Calculated properties

Crystal & Case & Functional & Remark & Result \\
\hline
(0001) face of beta-Si$_{3}$N$_{4}$ bearing 6.0 NH$_{2}$ and 6.0 NH species per square nanometre & C atom (in C4H13N2Si; bonded to 3 H and C; one of 2 alike) of the adsorbed product of the step N-SiH2(NEt2)* + NH2 → N-SiH(NH2)(NEt2)* + H (earlier: SiH2(NEt2)2 binds at N-H and loses NEt2 as HNEt2), coverage 0.67 per nm² & r2SCAN+rVV10 & the product may have lower forms & d(C–H) 1.09 Å; C-C bond distance 1.53 Å; perpendicular height above the outermost heavy atom of the adsorbate-free substrate 3.7 Å \\
adsorbate-free Co(0001) & C atom (bonded to H and 2 C, and to 2 Co of the surface; one of 2 alike) of intact adsorbed thiophene, coverage 1.19 per nm² & r2SCAN+rVV10 & at best metastable, as a reacted form is lower & d(C–H) 1.09 Å; smallest bonded C–C distance 1.44 Å; upper end of the C–C bond-length range 1.46 Å; minimum adsorbate–substrate bond length d(C–Co) 2.18 Å; longest C–Co bond length to the surface 2.39 Å; perpendicular height above the outermost heavy atom of the adsorbate-free substrate 2.0 Å \\
pristine ($\bar{1}$11) facet of m-ZrO$_{2}$ & C atom (in C12H10Co2O6; bonded to H, C and 2 Co) of reacted dicobalt hexacarbonyl tert-butylacetylene (rearranged), coverage 0.75 per nm² & r2SCAN+rVV10 & other products may be lower & d(C–H) 1.08 Å; C-C bond distance 1.42 Å; smallest bond length d(C–Co) 1.93 Å; maximum bond distance r$_{max}$(C–Co) 1.97 Å; perpendicular height above the outermost heavy atom of the adsorbate-free substrate 3.7 Å \\
hydroxylated wurtzite ZnO(0001), with 5.6 bridging OH per nm² & C atom (in C7H19N2Sn; bonded to H, 2 C and Sn) of the adsorbed product of the step O-H* + Sn(iPr)(NMe2)3 → O-Sn(iPr)(NMe2)2* + HNMe2, coverage 0.92 per nm² & r2SCAN+rVV10 & the slab has an unscreened polarization field; the product may have lower forms & d(C–H) 1.10 Å; smallest bonded C–C distance 1.52 Å; upper end of the C–C bond-length range 1.53 Å; d(C–Sn) 2.19 Å; perpendicular height above the outermost heavy atom of the adsorbate-free substrate 3.6 Å \\